Calculated properties

Q: What does DFT-PBE give for MnFe2P [I-4]?
A: The largest local moment is 2.28 μB, the μ_0M_s is 1.40 T, the magnitude of the spin polarization at the Fermi level is 24 % and the FM stabilisation energy against the most favourable competing order is 18 meV per magnetic atom.

Q: What does hybrid DFT (HSE06) give for LiLaTeF2 [R3m]?
A: The V/N is 19 Å3/atom.

Task: estimate the DFT (r2SCAN) result for EuMgPb [Pnma].
Answer: magnetic moment 2.3 μB/atom

Q: What does DFT-PBE give for V7B6S6 [R-3]?
A: The computed band gap Eg is 0.0 eV.

Q: What does DFT (r2SCAN) give for NaBeSb [P63/mmc]?
A: The ΔEf is -0.3 eV per atom.

Task: estimate the DFT-PBE result for PdPt3 [I4/mmm].
Answer: V/N 16 Å3/atom

Q: What does r2SCAN+U give for LiUO3 [R3c]?
A: The ΔEf is -3.2 eV per atom.
Measurements on it find a formation enthalpy of -1522.3 kJ/mol (298.15 K).

Q: What does r2SCAN+U give for KAgV2O6 [C2/c]?
A: The computed band gap Eg is 2.4 eV.

Q: What does DFT (r2SCAN) give for LuNi2Sn2 [P21/m]?
A: The magnetic moment is 0.0 μB/atom.

Task: estimate the DFT-PBE result for FeB-type YNi.
Answer: magnetic moment 0.0 μB/atom

Q: What does r2SCAN+U give for SrPbMn2O6 [Imma]?
A: The largest local moment is 2.65 μB, the μ_0M_s is 0.53 T, the magnitude of the spin polarization at the Fermi level is 70 % and the FM stabilisation energy against the most favourable competing order is 32 meV per magnetic atom.

Q: What does HSE06+D3 give for SrMg2Br6 [C2/m]?
A: The computed Eg^dir is 5.39 eV and the crystal density is 3.97 g/cm^3.